Simulation summary

1. TmCo2Si2 (I4/mmm): r2SCAN meta-GGA elastic tensor component C11 293 GPa, elastic tensor component C12 110 GPa, elastic tensor component C13 103 GPa, elastic tensor component C33 275 GPa, elastic tensor component C44 122 GPa, elastic tensor component C66 136 GPa